First-principles data

tantalum silicide (Ta$_2$Si) (I4/mcm), biaxially strained by -1.5% in the (001) plane | DFT-HSE06 | theoretical band gap E$_g$: 0.00 eV; vs measured: unstrained Ta2Si (I4/mcm): band gap 0 eV (metallic, no gap)
Nb$_2$Ta$_2$CN (P3m1), biaxially strained by -2% in the (0001) plane | DFT-r2SCAN | out-of-plane strain ε$_⊥$ for the (0001) orientation: 1.568 %